Compound & Symmetry & Method & Remark & Mean atomic volume [Å³ per atom] \\
\hline
BaSrScFeO6 & F-43m & HSE & not the ground state & 12 \\